orthorhombic Sn₂SeS₃ (Pmn2₁, #31); r2SCAN+rVV10; rate of change of the band gap with pressure -69.0 meV/GPa; theoretical band gap volume deformation potential 1.69 eV; theoretical derivative of the smallest direct gap with respect to ln V 1.34 eV; bulk modulus 24.5 GPa